Calculated properties

When Cd3Zn3SSe5 (P3m1) is calculated with evGW@r2SCAN, the calculated Eg (direct) is 2.023 eV.
When Na2MnSnS4 (I-4) is calculated with DD-PBE0, the reflectance (589 nm) is 16.24 %, the index of refraction n for 589 nm light is 2.350, the extinction coefficient k at 589 nm is 0.000, the index of refraction n for 193 nm light is 2.218 and the extinction coefficient k at 193 nm is 0.982.
When Zn7S2Te5 (R3m) is calculated with MACE-MPA-0 (machine-learned potential) (remark: without LO-TO splitting), the ω_max(Γ) is 280 cm^-1.
When Rb3KCu2P2 (Pm) is calculated with PET-MAD-S 1.6+D3(BJ) (machine-learned potential) (remark: without LO-TO splitting), the ω_max(Γ) is 346 cm^-1.
When ZrVSe4 (P2/m) is calculated with r2SCAN+rVV10, the net magnetic moment μ is 0.19 μB/atom.
We ran r2SCAN meta-GGA on Ba2UZnO6 (Fm-3m) (+4.5% biaxial strain in the (001) plane) and found that its energy relative to the unstrained structure is 23.82 meV atom⁻¹ and its half-trace of the in-plane stress tensor (compression negative) is 5.163 GPa.
When SrSnO3 (Imma) (at 7.5 GPa) is calculated with HSE06 hybrid DFT, the calculated band gap Eg is 4.02 eV. Experimentally, SrSnO3 (Pnma) at ambient pressure has a band gap of 4.0 eV (approximate value).
We ran ωB97X on AlB3N4 (Cm) and found that its calculated band gap Eg is 8.99 eV.
When UNi4Zn (F-43m) (+1.6% biaxial strain in the (001) plane) is calculated with HSE06 hybrid DFT, the calculated band gap Eg is 0.00 eV.
When Nb2WSi3C6 (P3m1) (-1% uniaxial strain along [1-100]) is calculated with r2SCAN meta-GGA, the mean atomic volume is 11.9 Å³/atom.
When Mn3Au11 (C2/m) is calculated with MS-PBEl, the calculated band gap Eg is 0.00 eV.
When ZrIn2Ga (I4/mmm) is calculated with HSE06 hybrid DFT, the calculated band gap Eg is 0.00 eV.